DFT results

At the DFT-HSE06 level, H1 N1 Ti1 in F4̄3m shows a D_calc of 4.191 g cm⁻³, a mean NN distance of 2.008 Å, an a-axis lattice constant of 4.636 Å and an avg. NN distance at the Ti site (8 neighbors) of 2.008 Å.
When ZnO (P63mc) is measured, the density is 5.606 g/cm³ (bulk) and a = 3.25, c = 5.213 Å (wurtzite, 298 K). According to DFT-PBEsol, wurtzite ZnO in P63mc has a D_calc of 5.697 g cm⁻³, a mean NN distance of 1.973 Å, an a-axis lattice constant of 3.238 Å, a c-axis lattice parameter of 5.226 Å and a min. NN distance for Zn of 1.973 Å.
According to DFT-r2SCAN, Sb1 Ti1 W2 in P4₂/mmc has a D_calc of 13.38 g cm⁻³, a mean NN distance of 2.616 Å, an a-axis lattice constant of 5.144 Å, a c-axis lattice parameter of 5.040 Å and an avg. NN distance at the W site (14 neighbors) of 2.966 Å.
At the DFT-PBEsol level, Nb3 Ta4 in I4/mmm shows a D_calc of 13.52 g cm⁻³, a mean NN distance of 2.835 Å, an a-axis lattice constant of 3.277 Å, a c-axis lattice parameter of 22.93 Å and an avg. NN distance at the Nb site (8 neighbors) of 2.836 Å.